{"formula": "S3 Ti1 Y1", "sg": "Cmcm", "xc": "r2SCAN", "largest atomic magnetic moment [μB]": 0.69, "μ0M [T]": 0.00, "lowest energy among non-FM spin configurations, referenced to FM [meV per magnetic atom]": -10}
{"formula": "Na1 O8 V1 W2", "sg": "P2", "xc": "r2SCAN", "formation energy [eV atom⁻¹]": -2.39}
{"formula": "Cr2 O7 V1", "sg": "P1", "case": "element: Li", "xc": "r²SCAN+U", "average Li insertion potential [V]": 3.84, "specific capacity Q at full Li insertion [mAh/g]": 98}
{"formula": "Ga5 Sr4 Zn3", "sg": "P-6m2", "xc": "r2SCAN", "volumetric mass density [g cm⁻³]": 4.88, "E_coh per atom [eV atom⁻¹]": 2.60}
{"formula": "Br1 Cl4 Cr2 Rb1", "sg": "P4/mmm", "xc": "PBE", "formation energy [eV atom⁻¹]": -1.19}
{"formula": "As2 S2 Te1", "sg": "Cm", "xc": "HSE06", "computed bandgap [eV]": 1.46}
{"formula": "B2 Mg1 O4", "sg": "I-4", "case": "temperature: 1200", "xc": "PET-MAD", "linear thermal expansivity α averaged over 300–1200 K in MD with a foundation potential [×10⁻⁶ K⁻¹]": 9.4, "max-to-min spread Δα of the unit-cell axial expansivities between 300 and 1200 K in MD simulations using a universal potential [×10⁻⁶ K⁻¹]": 1.2}
{"formula": "B2 Co1 Fe1 Ir4 Zr2", "sg": "P4/mbm", "xc": "r2SCAN", "volumetric mass density [g cm⁻³]": 13.78, "energy above the convex hull of competing phases [meV atom⁻¹]": 68, "E_coh per atom [eV atom⁻¹]": 6.89, "DOS(EF) [per eV per atom]": 0.35}
{"formula": "Ca1 Hf1 O6 Sc2", "sg": "R3", "xc": "r2SCAN", "formation energy [eV atom⁻¹]": -3.71}
{"formula": "Lu7Ru2Te2", "sg": "Imm2", "xc": "PBE", "formation energy [eV atom⁻¹]": -0.67}
{"formula": "Ca3PCl3", "sg": "Pm-3m", "xc": "HSE06", "computed direct band gap [eV]": 2.78}
{"formula": "Cu1 K1 Se1", "sg": "P63/mmc", "xc": "PBE", "volumetric mass density [g cm⁻³]": 4.01, "E_coh per atom [eV atom⁻¹]": 3.02}